* Re2SiN3 (P-3m1): DFT-r2SCAN total magnetic moment per atom 0.00 μB/atom
* TlCs3Br6 (R-3c): r2SCAN+rVV10 volumetric mass density 4.71 g/cc, E_compound − E_competing phases 65 meV/atom, atomisation energy per atom 2.82 eV/atom
* W3V4 (I4/mmm): DFT-r2SCAN calculated bandgap energy 0.00 eV
* NaBC2O6 (I-42d): DFT-r2SCAN total magnetic moment per atom 0.00 μB/atom